gaseous [Mg(OiPr)2]2 was studied in PBE0-D3(BJ), where its shortest Mg-O bond length (center to ligand) equals 1.778 Å, its longest Mg-O bond length, centre to ligand equals 1.933 Å, its q<sub>IAO</sub> of the central Mg equals 1.69 e, its q(Mg) of the central atom from Bader analysis equals 1.75 e and its through-space distance between the two central atoms equals 2.864 Å.